tetragonal P42/nmc ZrO2 with Sc substituting 12.5% of the cation sites and charge-compensating vacancies on 3.12% of the O sites, -2% biaxial strain relative to the polar phase's (111) plane, lowest-energy orientation for this phase, one Zr28Sc4O62 SQS cell by r2SCAN+rVV10 (remark: not checked against measurements) → mean optical permittivity 5.00
polar Pca2₁ phase of ZrO2 with 6.25 cat.% Tm and compensating vacancies on 1.56% of O sites, zero external stress, random alloy modelled by one Zr30Tm2O63 SQS by PBEsol (remark: not checked against measurements) → mean optical permittivity 5.42
P21/c ZrO2 co-doped with 3.12% Al on the cation sublattice and 1.56% Cl on the anion sublattice, zero external stress, random alloy modelled by one Zr31AlO63Cl SQS by PBEsol (remark: not checked against measurements) → mean optical permittivity 5.26
polar Pca2₁ HfO2 with cation-site fractions of 3.12% Mg and 6.25% Ta, zero external stress, random alloy modelled by one Hf29Ta2MgO64 SQS by HSE06 (remark: not checked against measurements) → mean optical permittivity 4.44
tetragonal (P42/nmc) Hf0.5Zr0.5O2 co-doped with La on 6.25% and Gd on 6.25% of the cation sites, with compensating vacancies on 3.12% of the O sites, zero external stress, random alloy modelled by one Hf14Zr14La2Gd2O62 SQS by r²SCAN (remark: not checked against measurements; the tetragonal cell is distorted, and is tetragonal only on average) → mean optical permittivity 4.80
terbium-doped Hf0.5Zr0.5O2, monoclinic P21/c polymorph, 6.25% cation-site substitution, 1.56% of O sites vacant as compensation, zero external stress, random alloy modelled by one Hf15Zr15Tb2O63 SQS by HSE06 (remark: not checked against measurements) → mean optical permittivity 4.32